Simulation summary

When KO (space group P42/mnm) is calculated with HSE, the density is 2.107 g/cm^3, the average nearest-neighbour interatomic distance is 2.040 angstrom, the lattice constant c is 4.932 angstrom and the mean K-site bond distance (CN = 4) is 2.615 angstrom. Measurements on KO (Cmce) find a density of 2.4 g/cm³.
When Ag2MgGeSe4 (space group #82) (uniaxially strained by +0.8% along [100]) is calculated with r²SCAN, the average volume per atom is 25.9 Å3/atom.
We ran r²SCAN on SnSe2 (space group P63/mmc) (remark: doubtful: it includes the strain energy of another functional's geometry) and found that its enthalpy of formation is -0.14 eV per atom. In the lab, SnSe2 (P-3m1) shows a formation enthalpy of -124.7 kJ/mol (298 K).
We ran r2SCAN+rVV10 on SnGe3SeTe3 (space group Pm) (-1% biaxial strain in the (001) plane) and found that its total energy per atom referenced to zero strain is 1.401 meV atom⁻¹ and its mean in-plane stress σ_∥ (positive = tensile) is -0.805 GPa.